Calculated properties

the reaction (CH3)2NNH2* → N(CH3)2* + NH2* on Ru(0001) precovered with 1.9 chd per nm² (1.59 nm² cell, chd: 1,3-cyclohexadiene) was studied in optB88-vdW//rev-vdW-DF2 (remark: the same calculation in rev-vdW-DF2 missed its lab check on clean surfaces' barriers; the clean surface's cell may differ in width), where its ΔΔE_TS (covered − clean, each vs. gas phase) equals 0.33 eV.